DFT results

- SrPd4Bi2 (I4/mcm), neutral H interstitial, 28-atom cell: r2SCAN+D3(BJ)-ATM+SOC density of states within about 0.4 eV of the Fermi level 0.464 states/eV per atom